| compound | space group | theory | result | expt. |
|---|---|---|---|---|
| Hg₂AsF₆ | P2₁/c, #14 | DFT-r2SCAN | net magnetic moment 0.00 μB per atom | - |
| BiTeI | P3m1 | DFT-HSE06 | theoretical least direct gap 1.62 eV | BiTeI (P-3m1): band gap = 0.38 eV |
| SrMgSbF | P4/nmm, #129 | DD-r2SCANH with spin-orbit coupling | excess of the least direct gap over the band gap by DD-r2SCANH 0.00 eV | - |
| double perovskite Ca₂CrTaO₆ | - | r2SCAN+U | density 5.92 g/cm³; energy above competing phases -37 meV/atom | - |